First-principles data

alpha-aluminum(III) oxide, Fe_i, net spin 2 μB at charge +2 and 3 μB at charge +1, in a metastable form at charge +2
functional: HSE06 + one-dimensional multiphonon theory
remark: a lower electronic state was found; other routes probably dominate; depends on where the coupling is taken; such values missed their lab check badly, and real capture can be far faster
direct multiphonon electron capture cross-section at 300 K, charge state +2: 5.9e-20 cm²
direct multiphonon electron capture cross-section at 150 K, charge state +2: 5.9e-20 cm²
direct multiphonon electron capture cross-section at 450 K, charge state +2: 1.5e-19 cm²
electron trapping coefficient at 300 K via direct multiphonon emission, trap charge state +2 prior to capture: 1.1e-12 cm³/s
Eσ for electron capture near 300 K, initial charge state q = +2: 0.03 eV

4H-SiC (P63mc), Al on Si's site next to interstitial F, on the hexagonal site of Si, net spin 1 μB at charge -1 and 0 μB at charge -2
functional: DD-r2SCAN + one-dimensional multiphonon theory with HSE06 coupling
remark: one charge is never the lowest (negative U); the pair isn't bound at some charges; from an extrapolated curve; near or past the s-wave limit, so it only shows fast capture; such values missed their lab check badly, and real capture can be far faster
direct MPE hole capture cross section at 300 K (initial charge -2): 1.6e-13 cm²

elemental silicon-I, nearest-neighbor F_i–Ge_Si pair, net spin 1 μB at charge 0 and 0 μB at charge -1, in a metastable form at charge 0
functional: HISS + one-dimensional multiphonon theory with HSE06 coupling
remark: one charge is never the lowest (negative U); the pair isn't bound at some charges; from an extrapolated curve; near or past the s-wave limit, so it only shows fast capture; such values missed their lab check badly, and real capture can be far faster
direct MPE hole capture cross section at 300 K (initial charge -1): 8.8e-13 cm²

wurtzite gallium mononitride (#186), nearest-neighbor F_N–As_N pair, net spin 1 μB at charge +1 and 0 μB at charge 0
functional: DD-r2SCAN + one-dimensional multiphonon theory with HSE06 coupling
remark: one charge is never the lowest (negative U); from an extrapolated curve; such values missed their lab check badly, and real capture can be far faster
direct MPE hole capture cross section at 300 K (initial charge 0): 4.6e-20 cm²